formula & space group & theory & atomic volume [Å^3/atom] \\
\hline
Zr2NiAl3 & P63/mmc & r2SCAN meta-GGA & 17 \\